Q: What does r2SCAN-D4//rev-vdW-DF2 give for the sublimation 1/2 In2(C8H18As)2(Et)4(s) → InAsC12H28(g) (C8H18As has SMILES CC(C)(C)[As-]C(C)(C)C) (2 formula units per primitive cell of the P2/c molecular crystal) (remark: the same calculation in rev-vdW-DF2 missed its lab check on differences between like compounds)?
A: The enthalpy of sublimation at 298 K is 158.1 kJ mol⁻¹.